Calculated properties

With LAK on r²SCAN geometries, we obtain for an In atom (neighbours O at 2.12, 2.12, 2.20 and 2.20 Å; H at 1.84 Å; nearest metal Ga at 3.19 Å; 1.84 Å from the defect) at an O vacancy holding two H (charge +2; as one H on metal and a hydroxyl; the missing O was bonded to 2 In, 1 Ga and 1 Zn; nearest metals In at 2.0 Å, In at 2.2 Å, Ga at 2.2 Å, Zn at 2.9 Å and Ga at 3.4 Å) in amorphous indium gallium zinc oxide with an atomic ratio of In:Ga:Zn = 3:1:2 (remark: such values missed their lab check, which had only other elements; a learned potential made the glass) a quadrupole coupling C_Q of ¹¹⁵In of -156 MHz and a field-gradient asymmetry η of 0.57.
With optB86b-vdW on r²SCAN geometries, we obtain for vacancy-mediated Ag diffusion in tungsten carbide (space group P-6m2) (W-site substitutional–vacancy pair, vacancy also on the W site) (remark: not checked against measurements) a solute-vacancy binding energy (positive if they attract) of 1.03 eV.
Calculations on an In atom (bonded to 6 O; to 5 O without the defect; 2.60 Å from the defect) at interstitial H (charge +1; as a hydroxyl; nearest metals Ga at 2.3 Å, Zn at 2.6 Å, In at 2.6 Å, Zn at 3.1 Å and Zn at 3.4 Å) in a-InGaZnO4 at a low density of 5.24 g/cm³ with r2SCAN (remark: not checked against measurements; a learned potential made the glass; without the cell's charged background, about 0.2 eV higher per unit of positive charge; with the core hole its sign may differ) yield an initial-state In 1s binding-energy shift (relative to its element's mean in the defect-free film) of -0.05 eV and an initial-state In 1s binding-energy shift (relative to the same atom without the defect) of 0.45 eV.
With r²SCAN+rVV10, we obtain for ZrO2 in the tetragonal P42/nmc structure with Al replacing 6.25% of the cations, charge-balanced by vacancies on 1.56% of the O sites (relaxed lattice parameters and positions (zero stress), one Zr30Al2O63 SQS, no configurational averaging) (remark: this method missed its lab check) an energy relative to the polar Pca21 phase of -1.9 meV per formula unit.
Calculations on an isolated pair of neutral Ti and La atoms (lowest electronic state found, relative to the separate atoms) with scalar-relativistic PBE0 (remark: not checked against measurements) yield an interaction energy (0.3 Å apart) of 7826.2 eV, an interaction energy (0.35 Å apart) of 5285.0 eV, an interaction energy (0.4 Å apart) of 3728.5 eV, an interaction energy (0.45 Å apart) of 2702.6 eV, an interaction energy (0.5 Å apart) of 1958.9 eV and an interaction energy (0.6 Å apart) of 1060.0 eV.
With r²SCAN on r²SCAN+rVV10 geometries, we obtain for an N atom (bonded to 3 Ru of the surface) of adsorbed atomic N on pristine Ru(0001) (0.99 nm⁻² coverage) a Bader charge of N (ground state) of -0.84 e, a Bader charge of N (with the core hole, counting its charge) of -0.89 e and an adsorbate's gain of Bader electrons with the core hole (which overstates the charge transfer) of 1.05.
Calculations on the decomposition of chemisorbed or physisorbed AlH2Cl to surface-bound AlH2 and Cl on Al/Sc-terminated Al3Sc(111) with optB88-vdW//rev-vdW-DF2 (remark: the same calculation in rev-vdW-DF2 missed its lab check; the saddle has no imaginary mode on a rigid slab) yield an activation barrier from the adsorbed reactant of 0.05 eV and an energy of the transition state relative to the gas-phase reactant of -1.66 eV.
With PBEsol, we obtain for perovskite SrTiO3 with 2 Nd substituting for Sr and 1 Sr vacancy per 4 formula units (lowest-energy config. found, zero-stress cell, s.g. Cm, pc axes a ≤ b ≤ c, monodomain, const. strain, 0 K) (remark: the same calculation in r2SCAN+rVV10 missed its lab check; a very soft mode makes the permittivity uncertain along one axis; functionals disagree over twofold along one direction; the cell is polar, so this may be a frozen ferroelectric's response; omits the quantum motion that keeps real SrTiO3 non-polar) a lowest principal static permittivity of 96.4, a middle principal static permittivity of 136 and a highest principal static permittivity of 550.
Calculations on the gas-phase addition RuO4 + CH3OH → RuO2(OHCH2O)(OH) with ωB97M-V//ωB97X-D3(BJ) (remark: not checked against measurements; spin-contaminated) yield an activation enthalpy at 298 K (from separated reactants, singlet path) of 71.1 kJ/mol.
Calculations on substitutional Sn on the Si site (Sn_Si) in FeSi-type ruthenium monosilicide with DD-RSH-CAM (remark: an unsure finite-size correction; spin-orbit coupling matters here, and is left out; may be too deep; a less sure level; this method missed its lab check) yield a transition level above valence band (0/-1) of 0.31 eV and a transition level below conduction band (0/-1) of 0.16 eV.
With r²SCAN + spin-orbit coupling + Boltzmann transport with a constant relaxation time, we obtain for intermetallic YPdZn (space group Pnma) (after r2SCAN structural relaxation, unit cell with b < a < c) (remark: the same calculation in r2SCAN missed its lab check on Hall coefficients for a constant mean free path; so anisotropic that a polycrystal's value can lie far from the mean) an ordinary weak-field Hall coefficient at 295 K (negative if electron-like) (field along a) of 2.41 ×10⁻¹⁰ m³/C, an ordinary weak-field Hall coefficient at 295 K (negative if electron-like) (field along b) of 5.08 ×10⁻¹⁰ m³/C, an ordinary weak-field Hall coefficient at 295 K (negative if electron-like) (field along c) of 1.85 ×10⁻¹⁰ m³/C and an ordinary weak-field Hall coefficient at 295 K (negative if electron-like) (averaged over directions) of 3.11 ×10⁻¹⁰ m³/C.
Calculations on the reaction OH* + aniline → NHPh* + H2O on wurtzite CoO(0001) with 5.7 bridging OH per nm² (a model of cobalt's native oxide) (1.40 nm² cell, gas at 10 Pa) with transition-state theory on rev-vdW-DF2//r²SCAN+rVV10 (remark: this method missed its lab check on sticking probabilities; includes a rearrangement of the surface; this method nearly closes the oxide's gap) yield a Arrhenius activation energy of the reaction from the adsorbed state (250 °C) of 0.61 eV and a log10 of the rate constant of the reaction from the adsorbed state in s⁻¹ (250 °C) of 6.8.
Calculations on an O vacancy with added 2 F near the interface of Si4O5N2 on Si(001) (0.3 Å into the amorphous Si4O5N2 from interface 1) with r2SCAN (remark: one site in one model; not checked against measurements) yield a binding energy (positive if bound) relative to 2 separate atoms of interstitial F 4.7 Å into the amorphous Si4O5N2 (Fermi level at the VBM of Si) of 3.17 eV, a binding energy (positive if bound) relative to 2 separate atoms of interstitial F 4.7 Å into the amorphous Si4O5N2 (Fermi level at mid-gap of Si) of 2.41 eV and a binding energy (positive if bound) relative to 2 separate atoms of interstitial F 4.7 Å into the amorphous Si4O5N2 (Fermi level at the CBM of Si) of 1.65 eV.
With r²SCAN+rVV10, we obtain for Ce-doped polar orthorhombic ZrO2 (Pca2₁) with Ce on 3.12% of cation sites (relaxed lattice parameters and positions (zero stress), one Zr31CeO64 SQS, no configurational averaging) a density of 6.069 g/cm³ and an effective polar phonon frequency of 302 cm-1.
Calculations on an additional calcium atom in the amorphous Si3N4 matrix (q = 0, cell-to-cell mean) with PBEsol on r²SCAN geometries (remark: not checked against measurements; a learned potential made the glass; the guest binds to a flaw of the glass in some cells; a lower path may be missing) yield a barrier to migrate 10 Å from its lowest site of 4.72 eV.
Calculations on the gas-phase reaction Ru(EtCp)(dmpd) + Si(OH)(NH2)3 → Ru(OSi(NH2)3)(EtCp) + Hdmpd (second reactant: a molecular model of a silanol on nitride; surface modeled: silicon nitride; Hdmpd: 2,4-dimethyl-1,3-pentadiene, dmpd: 2,4-dimethylpentadienyl) with PBE0-D3(BJ)//ωB97X-D3(BJ) (remark: not checked against measurements; the new group bends back onto the metal, which a surface may not allow) yield a reaction enthalpy at 298 K of 122.0 kJ/mol.